## (101) surface of α-cristobalite SiO₂ with 4.9 Q³ silanols/nm², band of the O-H stretch of OH bonded to Hf (the 2nd highest in wavenumber of 3 such; one mode per cell) at the reacting site after the step O-Hf(NEtMe)(OH)2* + H2O → O-Hf(OH)3* + HNEtMe (earlier: Hf(NEtMe)4 binds at O-H and loses NEtMe as HNEtMe, then H2O replaces the grafted group's NEtMe with OH, releasing HNEtMe (twice)), 1.6 nm² cell
rev-vdW-DF2 results
remark: such values missed their lab check in r2SCAN+rVV10; the product may have lower forms
harmonic normal-mode frequency: 3727 cm^-1